According to r2SCAN+rVV10 with HSE06 band edges, InSe(0001) [P-6m2] covered by TiW(111) [bcc (111)] (remark: this method failed a lab check: a barrier's change between two metals on one substrate) has an electron barrier of 0.628 eV and a hole barrier of 0.474 eV. At the r2SCAN+rVV10 with HSE06 band edges level, ZnSiN2(010) covered by Gd2BiO2(101) (remark: this method failed a lab check: a barrier's change between two metals on one substrate; 4f levels left out) shows an electron barrier of 1.63 eV and a hole barrier of 3.25 eV. At the r2SCAN+rVV10 level, LaMg3(110) covered by Mg(10-10), coincidence cell 2 shows a work of separation of 1.48 J/m², a shortest distance across of 2.88 Å and a contact potential of 0.0159 eV. According to r2SCAN+rVV10, CoAl(110) on a V2C(110) substrate has a work of separation of 4.19 J/m², a work of adhesion (at most twice the metal's surface energy) of 4.19 J/m², a contact angle of 55.5 degrees and a spacing of 1.59 Å. At the r2SCAN+rVV10 level, RbN3(112) covered by BaS(100), coincidence cell 3 shows a work of separation of 0.389 J/m², a shortest distance across of 2.83 Å and an interface dipole of 0.676 eV. At the r2SCAN+rVV10 level, GaPO4(0001) covered by AlPO4(0001) shows a shortest distance across of 1.74 Å. At the r2SCAN+rVV10 level, Pd(001) on an YPO4(100) substrate (remark: this method failed a lab check: a work of adhesion's change between two substrates) shows a work of separation of 0.900 J/m², a work of adhesion (at most twice the metal's surface energy) of 0.904 J/m² and a contact angle of 125 degrees. According to r2SCAN+rVV10, P6/mmm LaCu2(0001) on P63mc AlN(11-20), fit 2 has a shortest distance across of 2.40 Å and an interface dipole of -1.12 eV. According to r2SCAN+rVV10 with HSE06 band edges, monoclinic BiVO4(110) on a Nb2O5(001) substrate has a valence offset (film less substrate) of 1.11 eV and a conduction offset (film less substrate) of 0.139 eV. At the r2SCAN+rVV10 level, Na2O(111) covered by ScSe(100) shows a shortest distance across of 1.88 Å and an interface dipole of 1.53 eV. According to r2SCAN+rVV10, monoclinic Ga2O3(100) covered by Mo2N(001) has a shortest distance across of 2.13 Å and an interface dipole of -0.124 eV. According to r2SCAN+rVV10, P-6m2 WC(10-10) on Pnnm PtO2(110) (remark: this method failed a lab check: work of separation) has a work of separation of 2.37 J/m². According to r2SCAN+rVV10 with HSE06 band edges, AlN(11-20) on a Ta3N5(110) substrate has a valence offset (film less substrate) of -0.572 eV and a conduction offset (film less substrate) of 2.84 eV. At the r2SCAN+rVV10 level, Fm-3m RbF(100) on R-3m NaLuS2(10-14) shows a work of separation of 0.750 J/m², a shortest distance across of 2.19 Å and an interface dipole of -3.16 eV. At the r2SCAN+rVV10 with HSE06 band edges level, Fm-3m KBr(100) on P63/m LaBr3(11-20) shows a valence offset (film less substrate) of 1.23 eV and a conduction offset (film less substrate) of 2.34 eV. At the r2SCAN+rVV10 with HSE06 band edges level, NaF(100) on a cubic SrZrO3(100) substrate shows a valence offset (film less substrate) of -3.12 eV and a conduction offset (film less substrate) of 0.867 eV.